First-principles data

Ba₂HfZrO₆ (space group Fm3̄m, cubic), (001) biaxial strain, ε∥ = -3%, ε⊥ = 0
functional: PBEsol
electron band mass: 0.44 m0

LiScF₄ (space group R3̄m, rhombohedral)
functional: PBE
remark: doubtful
electron band mass: 8.24 m0

InGaAl₂O₆ (space group Cm, monoclinic), (010) in-plane biaxial strain of -1.5%
functional: LDA
electron band mass: 0.30 m0

Hg₃Bi₂S₂Cl₈ (space group C2/m, monoclinic)
functional: PBE+D3
electron band mass: 1.42 m0

ScGa2AlO6 (space group R3), +1.2% shear strain between [11-20] and [1-100]
functional: PBE
electron band mass: 0.36 m0

MgZn₂O₃ (space group P3m1, trigonal), in the CdZn₂O₃ lattice
functional: PBEsol
electron band mass: 0.19 m0

alpha-WO₃ (space group P4/ncc, tetragonal)
functional: PBE
remark: doubtful
electron band mass: 0.26 m0
measured: WO3 (P21/c): electron mass = 0.9 m_e (298 K, approximate value)

BaSrHf₂O₆ (space group Imm2, orthorhombic), +2.25% [100]/[010] shear strain
functional: PBEsol
electron band mass: 0.58 m0

Sn2HfZrO6 (space group Fm-3m)
functional: PBEsol
electron band mass: 0.24 m0

MoWS₄ (space group C2/m, monoclinic), (100) in-plane biaxial strain of +0.5%
functional: GFN1-xTB (tight binding)
remark: doubtful
electron band mass: 0.87 m0

ZrGeSiO₆ (space group P2, monoclinic), in the TiGeSiO₆ lattice
functional: rSCAN
electron band mass: 0.60 m0

Mg₅ZnO₆ (space group Cmmm, orthorhombic)
functional: PBEsol
electron band mass: 0.32 m0

SrHfO₃ (space group R3m, rhombohedral)
functional: LDA
electron band mass: 0.48 m0

willemite-II Si₃N₄ (space group I4̄3d, cubic), -1.5% axial strain in the [111] direction
functional: PBEsol
remark: doubtful: the k-points may have missed a band edge, or a crossing of bands
electron band mass: 0.58 m0
measured: Si3N4 (amorphous): electron mass = 0.5 m_e (film, approximate value)

AgLiTa2O6 (space group R3), on the lattice of NaLiTa2O6
functional: optB88-vdW
electron band mass: 0.87 m0

Ge3Si2 (space group R3m), -2.4% biaxial strain in the (0001) plane, other dimensions held
functional: PBE
remark: doubtful: the gap is so narrow that the bands may be inverted
electron band mass: 0.28 m0

zinc-blende GaN (space group F-43m)
functional: TASK
electron band mass: 0.19 m0
measured: electron mass = 0.15 m_e (zincblende)

NaScHf₂O₆ (space group I4̄2m, tetragonal), under 4 GPa pressure
functional: PBE
remark: doubtful
electron band mass: 4.16 m0

SrHCl (space group P6₃/mmc, hexagonal)
functional: RPBE
electron band mass: 0.68 m0

Li3PS2Se2 (space group P21)
functional: PBE
electron band mass: 0.69 m0

Ga₃B₃N₅As (space group Cm, monoclinic), uniaxial ε_[100] = +2.4%, ε⊥ = 0
functional: PBEsol
remark: doubtful: the gap is so narrow that the bands may be inverted
electron band mass: 0.37 m0

Pb₅HgSTe₅ (space group Cm, monoclinic)
functional: PBEsol
electron band mass: 0.30 m0

inverse spinel MgGa₂O₄ (space group Imma, orthorhombic), +1.5% axial strain in the [001] direction
functional: PBEsol
remark: doubtful: the differences between the cells may be largely numerical noise or rounding
electron band mass: 0.25 m0

In₃AlO₆ (space group R3, rhombohedral), (101̄0) in-plane biaxial strain of +2%
functional: LDA
electron band mass: 0.21 m0